{"formula": "H at an interstitial site in low-density amorphous InGaZnO4, ρ = 5.24 g cm⁻³", "case": "sample #8 (168 atoms), Fermi level at the CBM, relative to ½H2", "xc": "r2SCAN meta-GGA", "remark": "a learned potential made the glass; the activation energy is too high, to judge by measurements", "sum of the lowest formation energy and the long-range migration barrier, charge +1 [eV]": 0.32}